DFT results

Calculations on CaCd3Ge (P4/nmm) with DFT (PBEsol) yield a calculated E$_{gap}$ of 0.00 eV.